Computed values

[optPBE-vdW] GaB4As2P2Sb (space group P1) (remark: doubtful: it includes the strain energy of another functional's geometry): enthalpy of formation = -0.04 eV atom⁻¹
[HSE06] MgBiS2Br (space group C2/m), (100) surface, 12.6 Å film: ionization potential (IP) = 5.81 eV
[PBEsol] ordered In0.75Al0.25As (space group #42): volume = 26.7 Å³/atom
[PET-OMat-S (machine-learned potential)] CoPdSn2 (space group #164), (10-10) slab, 13.6 Å thick film: surface formation energy = 0.95 J m-2
[HSE06+D3] InSSb3Te5 (space group #8), nanosheet, number of layers: 2 (remark: doubtful): electron affinity (EA) = 4.59 eV
[r2SCAN] In2MnO8Te (space group #65), (100) slab, 9.9 Å thick film (remark: doubtful): magnetization M = 0.14 μB/atom
[r2SCAN] CuHfS3Tl (space group #63), substitutional N on the S site (3-fold site), substituted fraction x = 1/18: calculated largest energy gap near the Fermi level = 1.129 eV, calculated E_gap (HOMO-LUMO) = 0.000 eV
[r2SCAN] Cu3AsS4 (space group P-43m), V substituting for As, 1 in 4: unit cell dimension a = 5.243 Å, ⟨d⟩ from the doped site to its 4 NNs = 2.199 Å, ΔV_atom/V_atom = -0.936 %
[PBEsol] Al4As2In6NP7 (space group #6) (remark: doubtful: the cell and its end members may not have kept one structure): mixing energy relative to In3Al2N4As and In3Al2P4As in the R3m structure = 60.95 meV/atom
[HSE06] In3IrRh2, (010) thin film, thickness ≈ 13 Å, indexed as {110} in the underlying cubic cell, Tl substituted for the outermost In: WF = 4.53 eV
[r2SCAN] Mg3RuPd2Sn3 (space group P-62m), (10-10) surface, 13.1 Å film: nearest-neighbor distance averaged over all atoms = 2.733 Å, extent of the slab's atomic coordinates along the surface normal = 11.64 Å, minimum distance between any two atoms = 2.676 Å
[PBEsol] Cl6ReTl2 (space group #225), substitutional Cd on the Tl site, substituted fraction x = 1/8 (remark: not the ground state; doubtful: the cell's symmetry or starting geometry may have kept it from a lower structure): energy of substitution = 1.61 eV